crystal; space group; case; functional; result
AuPdTlZr; F-43m; -; WC; "mean density of states in a window of roughly ±0.2 eV centred on EF 0.430 states/eV per atom; Fermi-surface average of vF 6.107 10⁵ m/s"
Sc6Se2Zn; P-62m; -; r2SCAN; mean density of states in a window of roughly ±0.2 eV centred on EF 1.172 states/eV per atom
Ge2NiPd; P2_1/m; uniaxial [001] strain of -3.6%; BLYP; mean density of states in a window of roughly ±0.2 eV centred on EF 0.317 states/eV per atom
CdSr2PtO5; Immm; -; LDA; mean density of states in a window of roughly ±0.2 eV centred on EF 0.190 states/eV per atom
PtCu5Al4; P3m1; -2.4% biaxial strain in the (0001) plane; r2SCAN+D3(BJ)-ATM+SOC; mean density of states in a window of roughly ±0.2 eV centred on EF 0.293 states/eV per atom
STaTe3Zr; P3m1; (0001) plane strained biaxially by +3%; rVV10; "mean density of states in a window of roughly ±0.2 eV centred on EF 0.716 states/eV per atom; strain energy per atom 13.47 meV/atom; mean in-plane stress (negative in compression) 2.625 GPa"
NbPd2; Immm; -; r2SCAN+SOC; "mean density of states in a window of roughly ±0.2 eV centred on EF 0.596 states/eV per atom; Fermi-surface average of vF 5.627 10⁵ m/s"
Ca5Cu4Pd; P4/mmm; -; r2SCAN; mean density of states in a window of roughly ±0.2 eV centred on EF 0.586 states/eV per atom
Ge5NbSiTi2; C2; -; r2SCAN+SOC; mean density of states in a window of roughly ±0.2 eV centred on EF 0.315 states/eV per atom
Cu6CoNi; P-6m2; -; v2-sregTM; "mean density of states in a window of roughly ±0.2 eV centred on EF 0.501 states/eV per atom; spin polarization around the Fermi energy -17.70 %; largest local magnetic moment (spin contribution) 1.687 μB"
Cu4LiAl; C2/m; +2% uniaxial strain along [001], other dimensions held; LDA; mean density of states in a window of roughly ±0.2 eV centred on EF 0.290 states/eV per atom
IrRb4S4; C2/m; cell parameters taken from Cs4IrS4; optB88-vdW; "mean density of states in a window of roughly ±0.2 eV centred on EF 0.489 states/eV per atom; spin polarization around the Fermi energy -85.94 %; largest local magnetic moment (spin contribution) 1.362 μB"
InLa2Pb3Pt4; P-4m2; -; PBEsol; mean density of states in a window of roughly ±0.2 eV centred on EF 0.570 states/eV per atom
PtRu9; P-6m2; -; PBEsol; mean density of states in a window of roughly ±0.2 eV centred on EF 0.852 states/eV per atom
Co3MoPt4; I4/mmm; -; LAK; "mean density of states in a window of roughly ±0.2 eV centred on EF 0.556 states/eV per atom; spin polarization around the Fermi energy -15.65 %; largest local magnetic moment (spin contribution) 2.314 μB"
AlCuTi2; Pmmm; (001) plane strained biaxially by +3%; LDA; mean density of states in a window of roughly ±0.2 eV centred on EF 0.864 states/eV per atom